amorphous InGaZnO_x (In/Ga/Zn molar ratio 3/1/1), nearest metal to an H on metal at an O vacancy holding one H (charge +1) / LAK ΔSCF on r2SCAN geometries (remark: not checked against measurements; a learned potential made the glass; without the cell's charged background, about 0.2 eV higher per unit of positive charge) / Zn 2p XPS binding-energy shift from the element's average in the defect-free film (mean over 6 Zn-occupied sites): 0.29 eV / lowest shift in Zn 2p core-electron binding energy (ΔCEBE) among 6 zinc sites, measured from the zinc mean in the defect-free film: 0.02 eV / Zn 2p chemical shift with respect to the average Zn 2p binding energy in the defect-free film, highest of 6 sites where that atom is zinc: 0.59 eV
Tm-doped m-ZrO2 (P21/c), 6.25 cat% Tm, with 1.56% compensating O vacancies, zero external stress, random alloy modelled by one Zr30Tm2O63 SQS / r2SCAN+rVV10 / average AIM (Bader) charge of Tm: 2.19 e / average AIM (Bader) charge of Zr: 2.68 e / average AIM (Bader) charge of O: -1.34 e
hydroxylated monoclinic HfO2(-111), with 2.3 terminal OH and 2.3 bridging OH per nm², band of the antisymmetric Mo-F stretch of F bonded to Mo (mixed with the Mo-O stretch of OH bonded to Hf and Mo; one mode per cell) at the reacting site after the step O-MoF5* + H2O → O-MoF4(OH)* + HF (earlier: MoF6 binds at O-H and loses F as HF), 1.3 nm² cell / DFT (PBEsol) (remark: such values missed their lab check in r2SCAN+rVV10; other bonds also changed, which the equation doesn't show; the product may have lower forms) / harmonic frequency: 619 1/cm
HCOOH* → HCO* + OH* elementary step on molybdenum (110) with 2.3 acac ligands per square nanometre, 1.75 nm² cell, acac: acetylacetonate / harmonic transition-state theory on r2SCAN+rVV10//rev-vdW-DF2 (remark: the same calculation in rev-vdW-DF2 missed its lab check on clean surfaces' barriers; the layer rearranges into a higher form than its reference, and a lower one may exist; the layer rearranges into a lower form than its reference; the layer has a lower arrangement that the search missed) / common logarithm of the rate constant of the back reaction in s⁻¹ per site, at 300 °C and unit coverages: -5.9